Calculations on Hf(NH)Cl₂* dissociation into HfCl₂* and NH* on the Hf/N-terminated HfN(100) surface with rev-vdW-DF2 yield a stretched Hf-N bond length in the TS geometry (bond breaking) of 3.42 Å, a magnitude of the TS imaginary frequency with the slab atoms held fixed of 168 1/cm, a Q_ads^TS (Bader, net) of -1.28 e and a zero-point energy contribution to the forward activation barrier of -0.03 eV.